According to PBE, the (010) surface of CoNiGeSi (Pmc21) (5.8 Å film) (remark: doubtful: it includes the strain energy of another functional's geometry) has a surface energy of 2.32 J/m².
According to LDA, the (0001) face of dhcp Ag (11.7 Å film) (remark: doubtful: it includes the strain energy of another functional's geometry) has a surface energy of 1.18 J/m². In experiments on Ag (Fm-3m), the mean surface energy is 1.13 J/m² (solid-vapor).
According to PBE, the (100) face of umangite (Cu3Se2) (9.6 Å film) has a surface energy of 0.89 J/m².
At the PBEsol level, the (11-20) face of Sn3CuAu2 (No. 167) (7.4 Å film) shows a surface energy of 0.80 J/m².
At the PET-MAD-S 1.6 (machine-learned potential) level, the (010) face of Au2K2GeSe4 (No. 70) (7.0 Å film) shows a surface energy of 0.21 J/m².
According to WC, the (100) surface of TiCrO4 (Pmn21) (4.4 Å film) (remark: doubtful: it includes the strain energy of another functional's geometry) has a surface energy of 1.45 J/m².
At the rev-vdW-DF2 level, the (11-20) face of ScTlCaN2 (No. 160) (6.8 Å film) (remark: doubtful: it includes the strain energy of another functional's geometry) shows a surface energy of 1.42 J/m².
According to MACE-MPA-0 (machine-learned potential), the (100) face of CuCoCr (No. 44) (3.7 Å film) has a surface energy of 2.14 J/m².
At the PBEsol level, the (100) face of BAl2As2Sb (No. 44) (5.8 Å film) shows a surface energy of 0.87 J/m².
At the r2SCAN level, the (010) surface of Ta2O5 (Cmmm) (13.0 Å film) shows a surface energy of 0.79 J/m².
At the PBEsol level, the (11-20) face of InAgGe2O6 (No. 148) (5.2 Å film) shows a surface energy of 0.53 J/m².
According to PBE, the (100) face of NiPtGe (No. 119) (3.9 Å film) has a surface energy of 1.29 J/m².
At the PET-OMat-S (machine-learned potential) level, the (010) face of Cr2Nb2CN (No. 11) (7.6 Å film) shows a surface energy of 2.69 J/m².
According to SevenNet-l3i5 (machine-learned potential), the (010) face of CuBa2O3 (No. 71) (6.2 Å film) has a surface energy of 0.73 J/m².
According to EAM (force field), the (010) face of MoW5 (No. 65) (9.0 Å film) has a surface energy of 2.50 J/m².
According to PBEsol+D3, the (001) surface of GeSiO4 (P21) (21.1 Å film) (remark: doubtful: it includes the strain energy of another functional's geometry) has a surface energy of 1.71 J/m².
At the PBEsol level, the (11-20) face of RuW (No. 166) (6.9 Å film) shows a surface energy of 3.11 J/m².
At the LDA level, the (11-20) face of ordered Mg0.5Zn0.5O (No. 156) (9.9 Å film) (remark: doubtful: it includes the strain energy of another functional's geometry) shows a surface energy of 1.34 J/m².
At the PBE level, the (11-20) face of Al3Ga2P3As2 (No. 160) (4.0 Å film) shows a surface energy of 0.58 J/m².
According to PBE, the (001) surface of rock-salt LuBi (Fm-3m) (9.3 Å film) has a surface energy of 0.49 J/m².
According to WC, the (100) face of In3PAsSb (No. 44) (10.9 Å film) (remark: doubtful: it includes the strain energy of another functional's geometry) has a surface energy of 0.55 J/m².
According to r²SCAN+D3(BJ), the (100) face of AlGa2P2Sb (No. 119) (6.1 Å film) (remark: doubtful: it includes the strain energy of another functional's geometry) has a surface energy of 0.94 J/m².
At the WC level, the (001) surface of rock-salt InN (Fm-3m) (16.3 Å film) (remark: doubtful: it includes the strain energy of another functional's geometry) shows a surface energy of 0.90 J/m².
According to PBE, the (11-20) surface of InGaSb2 (P3m1) (9.1 Å film) has a surface energy of 0.30 J/m².